{"formula": "LiCrBr4", "sg": "No. 10", "case": "freestanding sheet, layer number N = 1", "xc": "HISS", "EA [eV]": 4.92}
{"formula": "CdSn2O2Br2", "sg": "No. 12", "case": "freestanding sheet, 3-layer-thick film", "xc": "DFT-LDA", "EA [eV]": 4.14}
{"formula": "ordered SnMoS2.5Se1.5", "sg": "No. 8", "case": "freestanding sheet, layer number N = 1", "xc": "TM", "remark": "doubtful", "EA [eV]": 5.03}
{"formula": "Ag2B2SSe3", "sg": "C2", "case": "(100) surface, 4.5 Å film", "xc": "HSE", "EA [eV]": 4.06}
{"formula": "EuFCl(100) slab", "sg": "No. 129", "case": "4.0-Å-thick slab", "xc": "HSE", "EA [eV]": 1.86}
{"formula": "NaGdSe2(11-20) slab", "sg": "No. 166", "case": "6.2-Å-thick slab", "xc": "HSEsol", "EA [eV]": 2.94}
{"formula": "wurtzite AlAs", "sg": "P63mc", "case": "(11-20) surface, 10.0 Å film", "xc": "r²SCAN", "EA [eV]": 3.74, "lab value": "AlAs (zincblende, F-43m): electron affinity = 3.5 eV (298 K)"}
{"formula": "Pb2SnSTe2", "sg": "P3m1", "case": "(11-20) surface, 11.0 Å film", "xc": "DFT-LDA", "EA [eV]": 4.21}
{"formula": "K2NiO2(110) slab", "sg": "No. 139", "case": "8.3-Å-thick slab", "xc": "r²SCAN+rVV10", "EA [eV]": 2.56}
{"formula": "Ca2GeS4", "sg": "Fddd", "case": "(010) surface, 12.1 Å film", "xc": "TM", "EA [eV]": 3.69}
{"formula": "K2PtSb2(100) slab", "sg": "No. 63", "case": "13.8-Å-thick slab", "xc": "SCAN+rVV10", "EA [eV]": 2.32}
{"formula": "AgCdInSe3", "sg": "Cm", "case": "(010) surface, 4.3 Å film", "xc": "HSE12s", "EA [eV]": 3.70}
{"formula": "BaTlAs(11-20) slab", "sg": "No. 156", "case": "11.5-Å-thick slab", "xc": "r²SCAN+D4", "EA [eV]": 2.80}
{"formula": "In2AlPSb2(100) slab", "sg": "No. 119", "case": "4.4-Å-thick slab", "xc": "HISS+SOC", "EA [eV]": 3.68}
{"formula": "Ga2NP", "case": "film, in (110) orientation,, slab thickness of about 9 Å, surface indexed in the ordered cell", "xc": "r²SCAN-L", "EA [eV]": 3.87}
{"formula": "AuAlS2", "sg": "P2/c", "case": "(010) surface, 7.1 Å film", "xc": "HSE", "EA [eV]": 3.25}